DFT results

formula	case	theory	remark	harmonic wavenumber of the highest localised defect vibration (host immobilised) [cm⁻¹]	average net Bader charge on that O [e]
one absorbed water molecule (undissociated or split into a hydroxyl pair) in amorphous InGaZnO4 at a reduced mass density of 5.53 g/cm³	charge 0, as two hydroxyls, with O bonded to Ga at 1.97 Å, In at 2.15 Å, and O bonded to Ga at 1.93 Å, In at 2.16 Å	r2SCAN meta-GGA	a learned potential made the glass	3782	-1.27